Calculated properties

crystal  symmetry  case  theory  result
D019 Ti3Sn  -  gallium incorporated on the tin sublattice (Ga(Sn)), 1 in 6  PBEsol  substitution energy E_sub 0.09 eV
Sc4FeRh3  #139  (100) surface, 4.5 Å film  r²SCAN  total magnetic moment per atom 0.32 μB per atom
SrY2Te4  #63  -  HSE12  calculated bandgap 1.35 eV
V7Ru5  #65  (010) surface, 6.3 Å film  r²SCAN  ⟨dNN⟩ 2.518 Å; slab thickness between the outermost nuclei 4.186 Å; closest atom–atom distance 2.476 Å